Computed values

| Compound | Space group | Case | Method | Remark | Result |
|---|---|---|---|---|---|
| a-InGaO (In:Ga = 2:1) | - | In atom (bonded to 6 O at 2.11 to 2.32 Å), defect-free, quenched sample 4 | r2SCAN with semicore states | such values missed their lab check, which had only other elements; a learned potential made the glass | quadrupole coupling C_Q of ¹¹⁵In 236 MHz |
| elemental silicon (Si) | - | arsenic at a substitutional site complexed with tellurium at a substitutional site, net spin 1 μB at charge +2 and 0 μB at charge +1 | r2SCAN | it has rearranged away from the named sites; the pair isn't bound at some charges; one vibration describes it poorly; one charge would lose its carrier to a band; such values missed their lab check | effective phonon energy (charge +2, along the +2/+1 configuration coordinate) 12 meV; Huang Rhys factor (charge +1, from the geometry of charge +2) 20; effective phonon energy (charge +1, along the +2/+1 configuration coordinate) 12 meV; emission width at 0 K (electron capture at charge +2) 0.06 eV |
| monoclinic HfO2 | P21/c | In on Hf's site next to Lu on Hf's site, charge -1, spin 1/2, about C1 symmetry, nucleus: O with 2 Hf at 2.01 to 2.13 Å and 1 In at 2.11 Å, 2.85 Å from the atom with the most spin | HSE06 | this charge is never the stable one | principal ¹⁷O hyperfine value (smallest in size) -0.68 MHz; principal ¹⁷O hyperfine value (middle in size) -0.92 MHz; principal ¹⁷O hyperfine value (largest in size) -17.4 MHz; core-polarization part of the isotropic ¹⁷O hyperfine coupling 4.43 MHz |
| intermediate of the gas-phase reaction Hf(CH3O)(MeCp)2(CH3) + HOSiH2OSiH2OH → Hf(OSiH2OSiH2OH)(CH3O)(MeCp)(CH3) + MeCpH | - | singlet, whose only reacting bonds are the old H-O and the new H-C; path: direct proton transfer from the second OH; second reactant: a molecular model of a pair of neighbouring silanols; surface modeled: silica; MeCpH: 1-methylcyclopentadiene | ωB97X-D3(BJ) | - | Hf-C distance (bond that the reaction breaks) 5.29 Å; Hf-C Mayer bond order (bond that the reaction breaks) 0.00; H-O distance (shorter bond that the reaction breaks) 0.97 Å; H-O Mayer bond order (shorter bond that the reaction breaks) 0.87; H-O distance (longer bond that the reaction breaks) 6.00 Å; H-O Mayer bond order (longer bond that the reaction breaks) 0.00 |